Formula, Space group, Theory, Formation energy [eV per atom]
Fr₃(B₁₂H₁₂)Cl, "R3̄m, No. 166", r2SCAN, -0.5
La₂RuCuC, "P4/mmm, No. 123", r2SCAN, -0.2
Cs₂PuO₅, "P4/mmm, No. 123", r2SCAN+rVV10, -2.1
Ca₂Cu₄InSn₃, "P4̄m2, No. 115", r2SCAN, -0.3
PuCBr, "C2/m, No. 12", r2SCAN+rVV10, -1.1
Sr2Pd4Sn3As, P-4m2, r2SCAN, -0.7
Pb2MnCl6, P42/mnm, r2SCAN+U+rVV10, -1.4
BaPb₃Te₄, "Cmmm, No. 65", r2SCAN+rVV10, -0.9